Simulation summary

- BaPdF₄ in I4/mcm, tetragonal: r2SCAN meta-GGA Ba c-axis RMS displacement at 298 K 0.121 Å, Ba RMS displacement ⊥ c at 298 K 0.106 Å, Pd c-axis RMS displacement at 298 K 0.098 Å, Pd RMS displacement ⊥ c at 298 K 0.106 Å, F c-axis RMS displacement at 298 K 0.144 Å, F RMS displacement ⊥ c at 298 K 0.145 Å
- GeV₂O₄F₂ in Pnma, orthorhombic: r2SCAN+U √⟨u_a²⟩ of O at 298 K 0.076 Å, r.m.s. amplitude of vibration of oxygen parallel to the b axis at 298 K 0.072 Å, O c-axis RMS displacement at 298 K 0.081 Å, √⟨u_a²⟩ of F at 298 K 0.106 Å, r.m.s. amplitude of vibration of fluorine parallel to the b axis at 298 K 0.095 Å, F c-axis RMS displacement at 298 K 0.097 Å
- KNaTiO₃ in C2/c, monoclinic: r2SCAN meta-GGA √⟨u_a²⟩ of K at 298 K 0.138 Å, r.m.s. amplitude of vibration of potassium parallel to the b axis at 298 K 0.138 Å, K c-axis RMS displacement at 298 K 0.117 Å, √⟨u_a²⟩ of Na at 298 K 0.098 Å, r.m.s. amplitude of vibration of sodium parallel to the b axis at 298 K 0.102 Å, Na c-axis RMS displacement at 298 K 0.105 Å
- HoCrTeO6 in P-31c: r2SCAN+U O c-axis RMS displacement at 298 K 0.078 Å, O RMS displacement ⊥ c at 298 K 0.073 Å
- Ca₃IrO₆ in P2₁/c, monoclinic: r2SCAN meta-GGA √⟨u_a²⟩ of Ca at 298 K 0.086 Å, r.m.s. amplitude of vibration of calcium parallel to the b axis at 298 K 0.079 Å, Ca c-axis RMS displacement at 298 K 0.090 Å, √⟨u_a²⟩ of Ir at 298 K 0.057 Å, r.m.s. amplitude of vibration of iridium parallel to the b axis at 298 K 0.055 Å, Ir c-axis RMS displacement at 298 K 0.059 Å
- 211 MAX phase vanadium aluminum carbide: r2SCAN meta-GGA V c-axis RMS displacement at 298 K 0.052 Å, V RMS displacement ⊥ c at 298 K 0.053 Å, Al c-axis RMS displacement at 298 K 0.061 Å, Al RMS displacement ⊥ c at 298 K 0.075 Å, C c-axis RMS displacement at 298 K 0.063 Å, C RMS displacement ⊥ c at 298 K 0.057 Å
- Rb₂IrF₆ in P-3m1, trigonal: r2SCAN meta-GGA Rb c-axis RMS displacement at 298 K 0.146 Å, Rb RMS displacement ⊥ c at 298 K 0.135 Å, Ir c-axis RMS displacement at 298 K 0.115 Å, Ir RMS displacement ⊥ c at 298 K 0.106 Å, F c-axis RMS displacement at 298 K 0.156 Å, F RMS displacement ⊥ c at 298 K 0.149 Å
- neodymium oxyselenide in P-3m1, trigonal: r2SCAN meta-GGA Nd c-axis RMS displacement at 298 K 0.067 Å, Nd RMS displacement ⊥ c at 298 K 0.067 Å, O c-axis RMS displacement at 298 K 0.077 Å, O RMS displacement ⊥ c at 298 K 0.080 Å, Se c-axis RMS displacement at 298 K 0.071 Å, Se RMS displacement ⊥ c at 298 K 0.079 Å
- YSi3N5 in P212121: r2SCAN meta-GGA √⟨u_a²⟩ of Y at 298 K 0.078 Å, r.m.s. amplitude of vibration of yttrium parallel to the b axis at 298 K 0.073 Å, Y c-axis RMS displacement at 298 K 0.072 Å, √⟨u_a²⟩ of Si at 298 K 0.053 Å, r.m.s. amplitude of vibration of silicon parallel to the b axis at 298 K 0.053 Å, Si c-axis RMS displacement at 298 K 0.056 Å
- BaVAs2O8 in P21/c: r2SCAN+U √⟨u_a²⟩ of Ba at 298 K 0.128 Å, r.m.s. amplitude of vibration of barium parallel to the b axis at 298 K 0.114 Å, Ba c-axis RMS displacement at 298 K 0.105 Å, √⟨u_a²⟩ of V at 298 K 0.091 Å, r.m.s. amplitude of vibration of vanadium parallel to the b axis at 298 K 0.083 Å, V c-axis RMS displacement at 298 K 0.087 Å
- Ba3OSe2 in C2/c: r2SCAN+rVV10 √⟨u_a²⟩ of Ba at 298 K 0.150 Å, r.m.s. amplitude of vibration of barium parallel to the b axis at 298 K 0.122 Å, Ba c-axis RMS displacement at 298 K 0.121 Å, √⟨u_a²⟩ of O at 298 K 0.124 Å, r.m.s. amplitude of vibration of oxygen parallel to the b axis at 298 K 0.109 Å, O c-axis RMS displacement at 298 K 0.112 Å
- monoclinic GaAlO₃ in C2/m, monoclinic: r2SCAN meta-GGA √⟨u_a²⟩ of O at 298 K 0.068 Å, r.m.s. amplitude of vibration of oxygen parallel to the b axis at 298 K 0.064 Å, O c-axis RMS displacement at 298 K 0.070 Å
- Sr3CdIrO6 in R-3c: r2SCAN meta-GGA Sr c-axis RMS displacement at 298 K 0.079 Å, Sr RMS displacement ⊥ c at 298 K 0.078 Å, Cd c-axis RMS displacement at 298 K 0.063 Å, Cd RMS displacement ⊥ c at 298 K 0.090 Å, Ir c-axis RMS displacement at 298 K 0.054 Å, Ir RMS displacement ⊥ c at 298 K 0.059 Å
- Ba₂LaF₆ in Immm, orthorhombic: r2SCAN meta-GGA √⟨u_a²⟩ of Ba at 298 K 0.098 Å, r.m.s. amplitude of vibration of barium parallel to the b axis at 298 K 0.086 Å, Ba c-axis RMS displacement at 298 K 0.090 Å, √⟨u_a²⟩ of La at 298 K 0.071 Å, r.m.s. amplitude of vibration of lanthanum parallel to the b axis at 298 K 0.110 Å, La c-axis RMS displacement at 298 K 0.082 Å
- magnesium cyanamide in R-3m, rhombohedral: r2SCAN meta-GGA Mg c-axis RMS displacement at 298 K 0.081 Å, Mg RMS displacement ⊥ c at 298 K 0.087 Å, C c-axis RMS displacement at 298 K 0.071 Å, C RMS displacement ⊥ c at 298 K 0.083 Å, N c-axis RMS displacement at 298 K 0.072 Å, N RMS displacement ⊥ c at 298 K 0.099 Å
- CaRh2B2 in Fddd: r2SCAN meta-GGA √⟨u_a²⟩ of Ca at 298 K 0.094 Å, r.m.s. amplitude of vibration of calcium parallel to the b axis at 298 K 0.086 Å, Ca c-axis RMS displacement at 298 K 0.113 Å, √⟨u_a²⟩ of Rh at 298 K 0.069 Å, r.m.s. amplitude of vibration of rhodium parallel to the b axis at 298 K 0.062 Å, Rh c-axis RMS displacement at 298 K 0.065 Å
- Sm₃(BO₃)S₃ in P-1, triclinic: r2SCAN meta-GGA √⟨u_a²⟩ of Sm at 298 K 0.074 Å, r.m.s. amplitude of vibration of samarium parallel to the b axis at 298 K 0.077 Å, Sm c-axis RMS displacement at 298 K 0.078 Å, √⟨u_a²⟩ of B at 298 K 0.080 Å, r.m.s. amplitude of vibration of boron parallel to the b axis at 298 K 0.077 Å, B c-axis RMS displacement at 298 K 0.080 Å
- SmZrF₇ in P2₁, monoclinic: r2SCAN meta-GGA √⟨u_a²⟩ of Sm at 298 K 0.078 Å, r.m.s. amplitude of vibration of samarium parallel to the b axis at 298 K 0.078 Å, Sm c-axis RMS displacement at 298 K 0.075 Å, √⟨u_a²⟩ of Zr at 298 K 0.077 Å, r.m.s. amplitude of vibration of zirconium parallel to the b axis at 298 K 0.079 Å, Zr c-axis RMS displacement at 298 K 0.074 Å
- Ba2NiZrS5 in Cmc21: r2SCAN+rVV10 √⟨u_a²⟩ of Zr at 298 K 0.096 Å, r.m.s. amplitude of vibration of zirconium parallel to the b axis at 298 K 0.098 Å, Zr c-axis RMS displacement at 298 K 0.110 Å, √⟨u_a²⟩ of S at 298 K 0.094 Å, r.m.s. amplitude of vibration of sulfur parallel to the b axis at 298 K 0.104 Å, S c-axis RMS displacement at 298 K 0.118 Å
- Cu₂CrS₄ in I-42m, tetragonal: r2SCAN+rVV10 Cu c-axis RMS displacement at 298 K 0.146 Å, Cu RMS displacement ⊥ c at 298 K 0.104 Å, Cr c-axis RMS displacement at 298 K 0.106 Å, Cr RMS displacement ⊥ c at 298 K 0.080 Å, S c-axis RMS displacement at 298 K 0.126 Å, S RMS displacement ⊥ c at 298 K 0.106 Å
- InSb₃F₁₈ in P-3c1, trigonal: r2SCAN+rVV10 In c-axis RMS displacement at 298 K 0.094 Å, In RMS displacement ⊥ c at 298 K 0.113 Å, Sb c-axis RMS displacement at 298 K 0.106 Å, Sb RMS displacement ⊥ c at 298 K 0.108 Å, F c-axis RMS displacement at 298 K 0.140 Å, F RMS displacement ⊥ c at 298 K 0.142 Å
- SrSeO4 in Cmcm: r2SCAN meta-GGA √⟨u_a²⟩ of O at 298 K 0.138 Å, r.m.s. amplitude of vibration of oxygen parallel to the b axis at 298 K 0.108 Å, O c-axis RMS displacement at 298 K 0.135 Å
- stranskiite (CuZn₂(AsO₄)₂): r2SCAN meta-GGA √⟨u_a²⟩ of Cu at 298 K 0.071 Å, r.m.s. amplitude of vibration of copper parallel to the b axis at 298 K 0.085 Å, Cu c-axis RMS displacement at 298 K 0.105 Å, √⟨u_a²⟩ of Zn at 298 K 0.091 Å, r.m.s. amplitude of vibration of zinc parallel to the b axis at 298 K 0.094 Å, Zn c-axis RMS displacement at 298 K 0.096 Å
- La₅Pt₂O₁₂ in C2/m, monoclinic: r2SCAN meta-GGA √⟨u_a²⟩ of La at 298 K 0.068 Å, r.m.s. amplitude of vibration of lanthanum parallel to the b axis at 298 K 0.069 Å, La c-axis RMS displacement at 298 K 0.072 Å, √⟨u_a²⟩ of Pt at 298 K 0.058 Å, r.m.s. amplitude of vibration of platinum parallel to the b axis at 298 K 0.053 Å, Pt c-axis RMS displacement at 298 K 0.063 Å